| Compound | Symmetry | Case | Functional | Result |
|---|---|---|---|---|
| In8P6AsSb | #6 | - | GGA-PBEsol | calculated energy separation between the highest filled and lowest empty states 0.000 eV |
| Ca3SiO4Br2 | #2 | (110) surface, 8.8 Å thick film | GGA-PBEsol | surface formation energy 0.64 J/m2 |